Computed values

With PBEsol ΔSCF on r²SCAN+rVV10 geometries, we obtain for a surface Ir atom (bonded to 9 Ir, and to Sn of the adsorbate; level with the adsorbate-free surface's top heavy atom; one of 2 alike) beside intact adsorbed Sn(NMe2)4 on adsorbate-free Ir(111) (θ = 0.98 nm⁻²) (remark: its lab check passed, but had no case like this; partly dissociated, with a bond stretched by over 18%; at best metastable, as a reacted form is lower) an Ir 4f7/2 core-level binding energy relative to E<sub>F</sub> (calibrated against one experimental peak) of 60.33 eV and an Ir 4f7/2 core-level shift with respect to the substrate line of -0.48 eV.
With PBEsol ΔSCF on r²SCAN+rVV10 geometries, we obtain for an Ir atom (bonded to 6 O) of gaseous tris(acetylacetonato)iridium (Ir(acac)3) (molecule in vacuo) (remark: its lab check passed, but lacked some of these elements; its calibration, in a metal, may not carry over; less sure for a transition metal in a compound) an Ir 4f7/2 core ionization energy (vacuum-level reference, calibrated using one measured peak) of 67.12 eV.